Calculated properties

Q: What does GGA-PBEsol give for Hg2Sn2Bi3As in C2, No. 5 (remark: doubtful: the cell and its end members may not have kept one structure)?
A: The excess enthalpy over a mechanical mixture of I-42d HgSnAs2 and I-42d HgSnBi2 is -6.579 meV/atom.

Q: What does rSCAN give for HgSnBiAs in I212121, No. 24 (remark: doubtful: it includes the strain energy of another functional's geometry)?
A: The excess enthalpy over a mechanical mixture of I-42d HgSnAs2 and I-42d HgSnBi2 is 34.26 meV/atom.